{"compound": "hafnium titanium zirconium nitride (Hf2TiZrN4)", "space_group": "I-4m2", "method": "PET-MAD-S 1.6 (machine-learned potential)", "modulus of rigidity (Hill average) [GPa]": 134.5, "isotropic Young's modulus in the Voigt–Reuss–Hill (VRH) scheme [GPa]": 336.6, "second-order elastic constant C11 [GPa]": 519.9, "second-order elastic constant C12 [GPa]": 80.74, "second-order elastic constant C13 [GPa]": 79.30, "second-order elastic constant C33 [GPa]": 511.8}
{"compound": "B2 TaMo", "system": "on the lattice of WMo", "method": "AM05", "density of states within about 0.2 eV of the Fermi energy [states/eV per atom]": 0.525, "mean Fermi velocity ⟨v_F⟩ [10⁵ m/s]": 8.867}